Within DFT-PBEsol, the orthorhombic Nd₂NiIn(170) surface (space group Cmcm) (spin-paired calculation) is found to have an E_surf of 0.99 J m⁻².
The (110) surface of K2SbOF5 (space group P4nc) was studied in r²SCAN+rVV10 (remark: perhaps lowered by a distortion), where its E_surf equals 0.19 J m⁻².
the triclinic SrLa₃Cr₂Ru₂O₁₂(112) surface (space group P1) was studied in DFT-r2SCAN, where its E_surf equals 1.45 J m⁻².
Within DFT-r2SCAN, the (110) surface of LiTa3Os4 (space group I41/amd) is found to have an E_surf of 3.07 J m⁻².